At the DFT-PBEsol level, W at the Σ7 (321)/[-111] symmetric tilt GB in bcc Mo (one solute per 0.93 nm² of boundary area) (remark: the same calculation in r2SCAN missed its lab check) shows an E_seg,min (from a bulk Mo substitutional site, negative if bound) of 0.03 eV.
According to DFT-r2SCAN, Sn at the Mo(110)/α-Al2O3(0001) coincidence interface with Al-terminated α-Al2O3 (one solute atom per 0.77 nm², with Al2O3 strained 2.4% and -3.9% to fit a 11:4 surface-cell match at 7.1° rotation) (remark: not checked against measurements; an idealized interface, with no sites tried inside the Al2O3; the cell's two interfaces act on each other across the thin layer) has an E_seg,min (from a bulk Mo substitutional site, negative if bound) of -1.25 eV.
At the DFT-r2SCAN level, Si at the Mo(110)/TiN(111) coincidence interface with N-terminated TiN (on the most open Mo position, 1 solute per 0.98 nm², 14:13 surface-cell ratio, 0.8° in-plane rotation, TiN under 0.2% and -2.7% strain) (remark: not checked against measurements; an idealized interface, with no sites tried inside the TiN) shows a segregation energy ΔE_seg from a bulk Mo substitutional site (negative if bound) of -0.17 eV.
According to RPBE, fluorine segregated at the Mo(110)∥Ru(0001) coincidence interface (solute coverage 1 atom per 1.05 nm², 15:16 coincidence cell, 24.7° rotation, Ru strained 3% and 0.9%) (remark: not checked against measurements; an idealized interface, with no sites tried inside the Ru) has an E_seg,min (from a bulk Mo substitutional site, negative if bound) of -1.35 eV.
According to DFT-r2SCAN, F segregated to the coincidence interface between Mo(110) and Si-terminated 3C-SiC(111) (energetically preferred interstitial site, solute coverage of one atom per 0.84 nm², surface unit cells matched 6:5, relative rotation 19.5°, 2.3% and 0.2% strain on SiC) (remark: not checked against measurements; an idealized interface, with no sites tried inside the SiC) has a segregation energy ΔE_seg from a bulk Mo substitutional site (negative if bound) of -2.75 eV.
At the DFT-r2SCAN level, Ta at the Mo(110)/TaN(0001) coincidence interface with N-terminated WC-type TaN (one solute atom per 1.05 nm², with TaN strained 1.4% and -0.7% to fit a 15:14 surface-cell match at 0.4° rotation) (remark: not checked against measurements; an idealized interface, with no sites tried inside the TaN) shows an E_seg,min (from a bulk Mo substitutional site, negative if bound) of -0.61 eV.
According to DFT-r2SCAN, silicon at the Mo(110)//bcc Ta(110) coincidence interphase boundary (solute coverage 1 atom per 0.63 nm², 9:8 coincidence cell, 19.5° rotation, Ta strained 1.1% and 1.1%) (remark: not checked against measurements; an idealized interface, with no sites tried inside the Ta; an atom of the conductor has entered the other material) has an E_seg,min (from a bulk Mo substitutional site, negative if bound) of -0.97 eV.
According to DFT-r2SCAN, Cl at the Mo(110)/β-Si3N4(0001) coincidence interface (one solute atom per 1.05 nm², with Si3N4 strained 3.6% and 1.5% to fit a 15:2 surface-cell match at 19.5° rotation) (remark: not checked against measurements; an idealized interface, with no sites tried inside the Si3N4) has an E_seg,min (from a bulk Mo substitutional site, negative if bound) of -3.52 eV.